DFT results

We ran HSE on ScZr₂Ni₂ (space group P4/mbm) and found that its average DOS within approximately ±0.2 eV of the Fermi level is 0.737 states/eV per atom. When a TiMn₂Pt₃(010) slab (space group Cmmm) (17.7 Å thick) is calculated with r²SCAN (remark: not the ground state; doubtful), the surface formation energy is 2.03 J/m^2.